First-principles data

We ran r2SCAN+rVV10 on a surface Al atom (bonded to 6 Ru and 2 Al, and to F of the adsorbate; 0.2 Å above the adsorbate-free surface's top heavy atom; one of 2 alike) beside intact adsorbed SiF4 on clean (110) surface of RuAl (at a coverage of 1.00/nm²) (remark: partly dissociated, with a bond stretched by over 18%; at best metastable, as a reacted form is lower) and found that its shortest Al–Ru bond is 2.58 angstrom, its maximum Al–Ru bond length is 2.68 angstrom, its smallest bond length d(Al–Al) is 2.97 angstrom, its max. Al-Al bond distance is 3.01 angstrom and its aluminum–fluorine bond distance to the adsorbate is 1.87 angstrom.